First-principles data

At the HSE06+rVV10 on r2SCAN+rVV10 geometries level, one Au atom on free-standing monolayer 1H-MoSe2 with a vacancy of one Mo and all its six Se neighbours (where it lands, in a periodic sheet of 74 atoms) (remark: the spin state depends on the k-mesh) shows an E_HOMO vs. vacuum level on the side with the atom of -5.73 eV and a lowest unoccupied level relative to vacuum on the atom side of -5.14 eV.
At the harmonic transition-state theory on RPBE//rev-vdW-DF2 level, the elementary step acac* → CH3C(O)CHC(CH2)O* + H* on the (10-11) surface of ruthenium (acac: acetylacetonate) shows a log10 of the forward rate coefficient in s⁻¹ at 200 °C of 12.0, a log10 of the forward rate coefficient in s⁻¹ at 300 °C of 12.2, a log10 of the forward rate coefficient in s⁻¹ at 400 °C of 12.3 and a base-10 logarithm of the per-site reverse rate constant in s⁻¹ at 300 °C and unit coverages of 7.0.
At the HSE06-D3//r2SCAN+rVV10 level, InMe3 adsorbed on fluorinated rutile TiO2(110), with 5.2 terminal F and 5.2 bridging F per nm² (coverage 0.87 per nm², reacted: split into InCH3 (on F and O) and C2H6 (unbound), 2 In-C bonds opened and 1 C-C bond formed) (remark: not checked against measurements; depends on the slab's thickness; the surface is metastable, as it has a lower form; other products may be lower) shows an energy change on reactive adsorption of the gas-phase molecule (negative if exothermic) of -2.99 eV.
At the r2SCAN+rVV10 level, tricarbonyl(trimethylenemethane)ruthenium adsorbed on dehydrated a-SiO2 (1.4 free OH nm⁻², strained and exposed Si) (lateral cell area: 1.45 nm²) (remark: not checked against measurements; one patch of a glass that a learned potential made; the slab has a lower form) shows an energy change on adsorption of the intact molecule (negative if bound) of -0.71 eV.
At the rev-vdW-DF2 level, SiCl2SiCl3 adsorbed on Si-terminated ZrSi2(021) (axes c < a < b) shows a net charge of the adsorbed species by Bader analysis of -0.56 e, a Δφ on adsorption at 0.92 nm² per adsorbate of 0.09 eV and a wavenumber of the stiffest harmonic adsorbate mode of 550 cm^-1.
At the harmonic transition-state theory on rev-vdW-DF2 level, the reaction MoCp(CO)2(NO)* → MoCp(CO)2* + NO* on Mo(110) precovered with 1.1 (Cp) per nm² (simulation cell of 1.75 nm² in the surface plane) (remark: this method missed its lab check on clean surfaces' barriers; only an estimate, as no saddle converged; may be too fast, as any rise to the separated fragments isn't counted) shows a log10 of the reactive sticking probability at 300 °C, assuming no blocking by the layer of 0.0.
According to r²SCAN, V_O–2H complex near the interface of a-Al2O3 on a-InGa3Zn2O8 (d_int = 4.9 Å (in a-InGa3Zn2O8, from interface #1)) (remark: one site in one model; the passivant doesn't stay bonded at the defect; this method missed its lab check) has an O-H bond length, charge state +4 of 0.999 Å, a harmonic ν(O-H) at charge state +4 of 3042 cm^-1, an anharmonic O–H stretch-mode frequency at charge state +4 of 2665 cm^-1, a harmonic O-D stretch wavenumber at charge state +4 of 2214 cm^-1 and an anharmonic O-D stretch wavenumber at charge state +4 of 2019 cm^-1.
At the HSE level, interstitial H next to interstitial O in InGaZnO4 in P2/m (with its cations ordered, net spin 0 μB at charge +1 and 1 μB at charge 0, in a metastable form at charge +1) (remark: a lower electronic state was found; one charge is never the lowest (negative U); from an extrapolated curve; such values missed their lab check) shows a relaxation energy in charge state 0, from the equilibrium geometry of charge state +1 of 3.68 eV.
According to rev-vdW-DF2, S out-diffusion at the Si-terminated C54-TiSi2(111) surface (axes a < b < c, 1.5 S atoms/nm², from its most stable site up to 2.15 Å deep to that on the surface) (remark: not checked against measurements; the clean surface is partly reconstructed; a host atom moved far off its site; metastable, as a structure with a displaced host atom lies lower; only for the fall into a nearer minimum, so the whole way out may be far slower; the saddle leads to a state with a displaced host atom) has a pre-exponential factor at 300 °C of 4.8e+12 s⁻¹.
According to PBE0-D3(BJ)/SMD//B3LYP-D4, the wet-etch step in which aqueous HF2⁻ breaks the Si(OH)F-Si bond on a Si(100)-like edge of the H-capped Si10 cage (plus 3 explicit H2O, etchant conc. 1 M, proceeding associatively) (remark: this method missed its lab check) has a Gibbs free energy of association of the separated reactants into the reactant complex at 25 °C of 12.8 kJ/mol, a G_rel of the 1st TS (forming Si–F bond, 25 °C, zero at separated reactants) of 38.3 kJ/mol, a G_rel of the 1st intermediate (adduct, T = 25 °C, referenced to separated reactants) of 16.2 kJ/mol, a ΔG(TS2, Si–Si cleavage) vs. separated reactants at 25 °C of 37.8 kJ/mol, a relative free energy of the bond-cleaved second intermediate bearing a new group on its center (25 °C, sum of isolated reactants set to zero) of 27.0 kJ/mol and a Gibbs energy ΔG of transition state 3 (hydrogen transfer step) with respect to infinitely separated reactants at 25 °C of 30.9 kJ/mol.
At the PBEsol + Boltzmann transport with a constant relaxation time level, Cl6NSc4 in Pbam (r2SCAN cell and atomic positions, with b > a > c) (remark: the same calculation in r2SCAN missed its lab check on Hall coefficients for a constant mean free path; so anisotropic that a polycrystal's value can lie far from the mean; numerically unsure, as it hardly conducts in one direction) shows an ordinary R_H at 295 K (H ∥ a, low-field limit, negative if electron-like) of -46.6 ×10⁻¹⁰ m³/C, an ordinary low-field Hall coefficient R_H for B ∥ b at 295 K (negative for electrons) of -46.4 ×10⁻¹⁰ m³/C, an initial slope dρ_H/dB of the ordinary Hall resistivity at 295 K for B ∥ c (negative if electron-like) of 77.5 ×10⁻¹⁰ m³/C and an ordinary Hall effect (OHE) coefficient averaged over orientations at 295 K (weak field, negative for electrons) of -5.19 ×10⁻¹⁰ m³/C.
According to scalar-relativistic r2SCAN, an isolated neutral Cr–Br atom pair (spin-polarized (unrestricted), lowest state found) has a ⟨S**2⟩ at r = 2 Å of 8.78.